HSE06 on r²SCAN geometries gives an O atom (bonded to 2 Ga and 1 Zn; 2.84 Å from the defect) at interstitial H (charge +1; as a hydroxyl; nearest metals Zn at 2.4 Å, Zn at 2.5 Å, Zn at 2.7 Å, Ga at 3.1 Å and Ga at 3.1 Å) in amorphous 1:2:1 indium-gallium-zinc oxide (remark: such values missed their lab check; a learned potential made the glass) a quadrupole coupling C_Q of ¹⁷O of 5.13 MHz.

CCSD(T)//PBE0-D3(BJ) gives the gas-phase reaction LaCp2(NHMe) → LaCp2 + NHMe (remark: not checked against measurements; a large T1 diagnostic) a bond dissociation enthalpy at 298 K of 369.5 kJ/mol.

LAK with a full core hole on r²SCAN geometries predicts that an O atom (neighbours Ga at 1.84 Å (which has 4 O), Ga at 1.87 Å (5 O), Zn at 2.02 Å (4 O)) in amorphous 1:1:2 indium-gallium-zinc oxide (defect-free quenched configuration #4, spectral broadening 1 eV, measured ZnO peak used as the energy calibration standard) (remark: such values missed their lab check; a learned potential made the glass) has an onset of the O K-edge absorption (where the cross-section reaches 0.25 Mb) of 532.51 eV, a centroid of the O K-edge absorption (over 528 to 548 eV) of 538.71 eV, a peak energy of the O K-edge absorption (1st of 3 peaks) of 534.7 eV, a peak energy of the O K-edge absorption (2nd of 3 peaks) of 538.9 eV and a peak energy of the O K-edge absorption (3rd of 3 peaks) of 541.8 eV.

RPBE//r²SCAN+rVV10 predicts that the reaction H* + H* → H2(g) (recombinative desorption) at neighbouring atoms of two dimers in one row (Si-H and Si-H) on otherwise clean Si0.5Ge0.5 (001) surface with its 2×1 reconstruction (lateral cell area of 2.46 nm²) (remark: r2SCAN+rVV10 missed its lab check on barriers; one random arrangement of the alloy) has an activation barrier of 1.79 eV and a reverse barrier (from the adsorbed products) of 0.35 eV.